With GGA-PBEsol, we obtain for Pb$_9$Si$_2$C$_5$ (space group Pm) a formation energy of 0.79 eV/atom.
With DFT-LDA, we obtain for MnPt$_2$Ni$_9$ (space group P$\bar{3}$m1) (remark: doubtful: it includes the strain energy of another functional's geometry) a formation energy of -0.02 eV/atom.
Calculations on Na$_2$NBr (space group P$\bar{6}$m2) with r²SCAN yield a formation energy of -0.90 eV/atom.
With PET-OMAD-S (machine-learned potential), we obtain for TaNbN$_2$ (space group P$\bar{6}$m2) a formation energy of -1.31 eV/atom.